First-principles data

* Cu [Fm-3m], Cr substituting for Cu, 1 in 27: PET-OMat-S (machine-learned potential) substitutional energy 0.99 eV
* La2Zn3Ga4Sn [C222], Al dopant on a Ga site (Al_Ga) (site 2 of 3), 1 out of 12: PBEsol substitutional energy 0.19 eV
* In3AlP2As2 [Amm2], Ga dopant on an In site (Ga_In) (site 2 of 2), 1 out of 12: HSE06 (remark: doubtful: it includes the strain energy of another functional's geometry) substitutional energy -0.31 eV
* TiRh3In2 [P4/mmm], Ta substituting for Ti, 1 in 4: SCAN+rVV10 (remark: doubtful: it includes the strain energy of another functional's geometry) substitutional energy 1.00 eV
* pyrochlore lutetium stannate, Ti dopant on a Lu site (Ti_Lu), 1 out of 8: r2SCAN+D3(BJ)-ATM (remark: doubtful: it includes the strain energy of another functional's geometry) substitutional energy 3.31 eV
* Ta5S8, Nb dopant on a Ta site (Nb_Ta) (site 1 of 3) in a sheet, 1 out of 10: vdW-DF-cx (remark: doubtful: it includes the strain energy of another functional's geometry) substitutional energy -0.43 eV
* dinickel germanide (Ni2Ge) [P63/mmc], Fe dopant on a Ni site (Fe_Ni) (11-fold site), 1 out of 24: PBEsol substitutional energy 0.51 eV
* OII-hafnium dioxide, Sr dopant on a Hf site (Sr_Hf), 1 out of 16: MS0 (remark: doubtful: it includes the strain energy of another functional's geometry) substitutional energy 7.00 eV
* In3Ga5P2As6 [P1], Be dopant on a Ga site (Be_Ga) (site 1 of 5), 1 out of 10: r²SCAN substitutional energy 0.83 eV
* TiAgCuAl9 [P4mm], Ga substituting for Al (next to 8 Al, 2 Cu and 2 Ti), 1 in 36: HSE06 substitutional energy 0.07 eV
* Ag2GeS3 [Cm], Pb dopant on an Ag site (Pb_Ag), 1 out of 12: OFR2 (remark: doubtful: it includes the strain energy of another functional's geometry) substitutional energy 0.24 eV
* RuAl2 [I4/mmm], Mg dopant on an Al site (Mg_Al), 1 out of 18: SCAN (remark: doubtful: it includes the strain energy of another functional's geometry) substitutional energy 1.05 eV
* CuAl3As2Se2 [P-4m2], Sb dopant on an As site (Sb_As), 1 out of 8: MS0 (remark: doubtful: it includes the strain energy of another functional's geometry) substitutional energy 1.13 eV
* NaCdSb [P4/nmm], Hg dopant on a Cd site (Hg_Cd), 1 out of 8: r2SCAN+SOC substitutional energy 0.43 eV
* Cs2CaCd2O4 [C2/m], N substituting for O (6-fold site), 1 in 12: HSE06 (remark: doubtful: it includes the strain energy of another functional's geometry) substitutional energy 4.83 eV
* CrPt2Au [P4/mmm], Zn substituting for Pt, 1 in 16: PET-OMat-S (machine-learned potential) substitutional energy -0.18 eV
* Mo5B2P [Fmmm], Se dopant on a P site (Se_P), 1 out of 4: HSE06 substitutional energy 2.40 eV
* Nb3Si2 [P4/mbm], Zr dopant on a Nb site (Zr_Nb) (6-fold site), 1 out of 18: vdW-DF2 (remark: doubtful: it includes the strain energy of another functional's geometry) substitutional energy -0.60 eV
* In5Al2N3As4 [R3m], Mg dopant on an In site (Mg_In) (site 5 of 5), 1 out of 15: PET-MAD-S 1.6 (machine-learned potential) substitutional energy -0.56 eV
* YCuAl2 [C2/m], La dopant on an Y site (La_Y) (20-fold site), 1 out of 9: r²SCAN substitutional energy -0.01 eV
* Al7N4P3 [Cm], Se dopant on a P site (Se_P) (site 3 of 3), 1 out of 6: HSE06 (remark: doubtful: it includes the strain energy of another functional's geometry) substitutional energy 0.61 eV
* Nb6MnAl [Pm-3], Cr dopant on a Mn site (Cr_Mn), 1 out of 4: LDA (remark: doubtful: it includes the strain energy of another functional's geometry) substitutional energy 0.41 eV
* Hg2SiS4 [I-4], Ga dopant on a Hg site (Ga_Hg) (site 2 of 2), 1 out of 10: HSE06 (remark: doubtful: it includes the strain energy of another functional's geometry) substitutional energy 0.17 eV
* β-NaFeO2-type magnesium silicon nitride, Ca dopant on a Mg site (Ca_Mg), 1 out of 8: HSE06 substitutional energy 0.41 eV
* Sc2Se2Te [Immm], Bi dopant on a Te site (Bi_Te), 1 out of 9: LDA (remark: doubtful: it includes the strain energy of another functional's geometry) substitutional energy 1.94 eV
* SrLaNiO4 [Cmcm], Ti substituting for La, 1 in 4: BLYP (remark: doubtful: it includes the strain energy of another functional's geometry) substitutional energy 0.73 eV
* Mg5Y3 [Cmmm], Li substituting for Mg (site 3 of 3), 1 in 20: HSE06 substitutional energy 0.44 eV
* FeZrBr6 [C2/m], Te dopant on a Br site (Te_Br) (site 2 of 2), 1 out of 24: HSE06 (remark: doubtful: it includes the strain energy of another functional's geometry) substitutional energy 2.41 eV
* La4PoTe3 [Pm-3m], Sn dopant on a Po site (Sn_Po), 1 out of 4: LDA (remark: doubtful) substitutional energy 0.61 eV
* CuIn4AlSe8 [P-42m], Sb dopant on a Se site (Sb_Se) (next to 1 Cu and 2 In), 1 out of 16: HSE06 (remark: doubtful: it includes the strain energy of another functional's geometry) substitutional energy 1.73 eV
* chalcopyrite-type zinc tin antimonide, Pb dopant on a Zn site (Pb_Zn), 1 out of 10: PBEsol (remark: doubtful) substitutional energy 0.99 eV
* TaMo3 [P-1], W dopant on a Mo site (W_Mo) (site 3 of 4), 1 out of 24: PBEsol substitutional energy 0.09 eV